Simulation summary

Calculations on ZrTi2Ru (P4mm) with rev-vdW-DF2 yield a DOS within ~0.2 eV of EF of 1.282 states/eV per atom and a Fermi-surface average of vF of 2.761 10⁵ m/s.

Calculations on CuInSiS₄ (#82) (under biaxial strain of +0.5% in the (001) plane) with DFT-r2SCAN yield a minimum optical phonon frequency ω_min at the Γ point (imaginary modes negative) of 84.21 cm^-1, a mean high-frequency relative permittivity of 6.224 and a polarization-averaged long-wavelength refractive index of 2.495.

With PET-MAD-S 1.6 (machine-learned potential), we obtain for TiPtAg (#129) a shear modulus (VRH average) of 42.07 GPa, an E_VRH of 113.9 GPa, a C11 of 157.3 GPa, a C12 of 141.9 GPa, a C13 of 95.41 GPa and a C33 of 187.4 GPa.

With DFT-HSE06, we obtain for NiGaO₃ (#194) (under biaxial strain of +1% in the (112̄0) plane) a largest local magnetic moment (spin contribution) of 0.998 μB, an energy difference ΔE with respect to the unstrained lattice of -51.84 meV per atom and a ⟨σ∥⟩ (tension positive) of -4.397 GPa.

With GW (G0W0 from HSE06), we obtain for Cu2CdGeTe4 (I-42m) (-1.6% uniaxial strain along [001]) a theoretical lowest direct band-gap energy E_dir of 0.620 eV.

With PET-OMat-S+D3(BJ) (machine-learned potential), we obtain for In₂GaAlSb₂As₂ (#1) a formation energy from the elements of -0.14 eV per atom.

Calculations on In₂GaAlAs₃P (#8) with DFT-HSE06 yield a theoretical energy gap of 1.28 eV.

Calculations on TiCo₃Ga₄ (#123) (in the MnCo₃Ga₄ lattice) with HISS yield a DOS within ~0.2 eV of EF of 0.299 states/eV per atom.